Simulation summary

compound  case  functional  remark  result
initially bare amorphous Al2O3, after adsorbing 0.9 HCl per nm²  1.11 nm² cell  r2SCAN+rVV10  a rebuilt layer, which a real surface needn't reach; one patch of a glass that a learned potential made  mean atoms-in-molecules (AIM) charge by Bader partitioning for added Cl with Al coordination number 1 -0.85 e; mean Cl-Al bond length for added Cl bonded to 1 Al 2.103 Å
rearranged model of OH-containing a-SiO2 with HF adsorbed at an areal density of 0.7 nm⁻²  1.45 nm² cell  r2SCAN+rVV10  a rebuilt layer, which a real surface needn't reach; one patch of a glass that a learned potential made  mean atoms-in-molecules (AIM) charge by Bader partitioning for added H with O coordination number 1 0.64 e; mean H-O bond length for added H bonded to 1 O 0.972 Å
hydroxylated m-HfO2(001) (7.6 bridging OH/nm²) after adsorption of 3.8 HCl/nm²  1.05 nm² cell  r2SCAN+rVV10  -  mean atoms-in-molecules (AIM) charge by Bader partitioning for added Cl with Hf coordination number 1 -0.73 e; mean Cl-Hf bond length for added Cl bonded to 1 Hf 2.575 Å
previously adsorbate-free (110) face of rutile-structure TiO2 loaded with 0.9 HCl per square nanometer  1.15 nm² cell  r2SCAN+rVV10  sensitive to the slab's thickness  mean atoms-in-molecules (AIM) charge by Bader partitioning for added Cl with Ti coordination number 1 -0.57 e; mean Cl-Ti bond length for added Cl bonded to 1 Ti 2.271 Å